Q: What does r2SCAN+SOC give for NaMgIrH$_6$ (P$\bar{4}$3m)?
A: The r2SCAN+SOC band gap is 3.91 eV.